Calculated properties

Q: What does HSE06 ΔSCF give for an O atom (bonded to 1 Si at 1.61 Å, 1 Zr at 2.17 Å and 1 Hf at 2.49 Å; 2.9 Å from the defect's centre; 0.2 Å into the amorphous SiO2 from the interface) at an O vacancy with added Cl (charge 0; spin moment 1 μB; 0.6 Å into the orthorhombic Hf0.5Zr0.5O2 from the interface) in a stack of o-phase Hf0.5Zr0.5O2(100) on an amorphous SiO2 layer (remark: atoms' shifts narrowly missed their lab check; one small model of the interface; the alloy is an ordered stand-in; the mean of any spin-split line)?
A: The core-level O 1s binding-energy shift (relative to the same atom without the defect) is -0.24 eV.